Calculated properties

- C interstitial at the Al-terminated θ-CuAl₂(001)–N-terminated WC-type TaN(0001) coincidence interphase boundary, one solute atom per 1.08 nm², matched at 3:15 surface cells, rotated by 15°, TaN strained by 0.1% and -3.7%: DFT-PBEsol (remark: not checked against measurements; an idealized interface, with no sites tried inside the TaN) ground-state-site segregation energy from an interstitial site in bulk CuAl₂ (negative if energetically favourable) -0.48 eV